Formula, Method, Remark, Result
Pt3Ru/a-ZrO2 gate stack, r2SCAN with HSE06 band edges, a learned potential made the glass; doubtful, p-SBH 3.001 eV
Pd3Be/a-Al2O3 gate stack, r2SCAN with HSE06 band edges, a learned potential made the glass; doubtful, p-SBH 3.566 eV
"largely disordered Mo3Ca/a-Al2O3 gate stack, with 7 O/nm² at the interface", r2SCAN with HSE06 band edges, a learned potential made the glass; doubtful, p-SBH 4.864 eV
4H-SiC channel with an a-Sc0.6Zr0.4O1.7 dielectric, r2SCAN with hybrid band edges, a learned potential made the glass, valence band offset of the semiconductor with respect to the insulator 2.188 eV